Calculated properties

| Formula | Space group | Theory | Crystallographic density Dx [g/cm3] | E_hull (compound itself excluded from the hull) [meV atom⁻¹] | Cohesive energy Ec [eV/atom] |
|---|---|---|---|---|---|
| AuScGeTe3 | R3m | r²SCAN+rVV10 | 6.97 | 117 | 3.79 |